DFT results

Compound, Symmetry, System, Method, Remark, Result, experiment
CoScTe, P-43m, -, SevenNet-l3i5 (machine-learned potential), -, energy of formation -0.3 eV/atom, -
Sc2InN3, C2/m, -, revPBE, doubtful: it includes the strain energy of another functional's geometry, energy of formation -1.2 eV/atom, -
AlTe, -, nanosheet, HSE06@PBE, -, electron affinity 3.0 eV, -
Zn4Cd3SnO8, Cm, -, GGA-PBEsol, -, mean distance from the Sn site to its 4 nearest neighbours 2.114 Å, -
BaTeO4, F-43m, -, GGA-PBEsol, without LO-TO splitting, top optical phonon 800 cm-1, -
AlN, Fm-3m, -, GGA-PBE, -, mean electronic relative permittivity 5.051; long-wavelength refractive index (mean over directions) 2.247; birefringence (extraordinary less ordinary index) 0.000, "AlN (P63mc): electronic permittivity = 4.6, refractive index = 2.11 (at 1550 nm, 300 K)"
HfNb2N3, I4/mmm, +2% uniaxial strain along [001], PET-MAD-S 1.6 (machine-learned potential), -, "energy relative to the unstrained cell 4.663 meV/atom; uniaxial stress, positive in tension 6.643 GPa", -
MnTe, P6_3/mmc, +2.4% biaxial strain in the (0001) plane, GGA-PBEsol, -, calculated band gap 0.0 eV, "unstrained MnTe (NiAs type, P63/mmc): optical gap = 1.3 eV (approximate value)"
NiCoRu, I4mm, -, MACE-MPA-0 (machine-learned potential), without LO-TO splitting, top optical phonon 217 cm-1, -
Mn4CaO8, R-3m, -1% biaxial strain in the (0001) plane, GGA-PBEsol, -, net moment 0.8 μB/atom, -
Sn3MgO4, Amm2, -, PET-OMat-S (machine-learned potential), "doubtful: the cells may differ in a second way, such as a distortion that only some of them made, so their differences needn't come from the stated change", volume 17 Å³/atom, -
MgCu2PbTe4, I-4, -, PET-MAD-S 1.6 (machine-learned potential), -, shear modulus (Hill average) 12.47 GPa; Young's modulus (Hill average) 34.05 GPa; elastic constant C11 53.24 GPa; elastic constant C12 37.11 GPa; elastic constant C13 37.18 GPa; elastic constant C33 50.53 GPa, -